r2SCAN run on SnV4O12 [C2] finished: highest longitudinal piezoelectric constant e = 0.36 C/m2, highest longitudinal piezoelectric charge constant d = 11.3 pC/N, maximum shear piezoelectric coefficient d = 15.4 pC/N, unsigned hydrostatic piezo coefficient dh = 3.8 pC/N, maximum g33 over all directions = 157 mV m/N, largest electromechanical coupling k_t² = 3.0 %